rSCAN gives the (010) surface of Si3CSn2 in Imm2 (11.8 Å film) (remark: doubtful: it includes the strain energy of another functional's geometry) a surface energy σ of 1.22 J/m2.
GGA-PBEsol gives hexagonal AgIn (11-20) in P-6m2, hexagonal (thickness t = 7.9 Å) a surface energy σ of 0.56 J/m2.
r²SCAN predicts that Pb4SSeTe2(010) surface in No. 12 (8.8 Å slab) (remark: doubtful: it includes the strain energy of another functional's geometry) has a surface energy σ of 0.30 J/m2.
PBEsol+D3(BJ) gives ilmenite-type ZnSnO<sub>3</sub> (0001) (thickness t = 19.1 Å) (remark: doubtful: it includes the strain energy of another functional's geometry) a surface energy σ of 0.72 J/m2.
GGA-PBEsol gives α-cristobalite-like CO<sub>2</sub> (1 0 0) in P4<sub>1</sub>2<sub>1</sub>2, tetragonal (thickness t = 4.0 Å) a surface energy σ of -0.67 J/m2.
GGA-PBEsol predicts that the (010) surface of Nb6AsP5 in Imm2 (5.0 Å film) has a surface energy σ of 2.94 J/m2.
SevenNet-0 (machine-learned potential) predicts that orthorhombic ordered Ge<sub>0.5</sub>Si<sub>0.5</sub>O<sub>2</sub> (1 0 0) in Cmmm, orthorhombic (thickness t = 12.3 Å) has a surface energy σ of 1.03 J/m2.
MACE-MPA-0 (machine-learned potential) gives orthorhombic TiWSi<sub>4</sub> (1 1 0) in F222, orthorhombic (thickness t = 6.0 Å) a surface energy σ of 2.36 J/m2.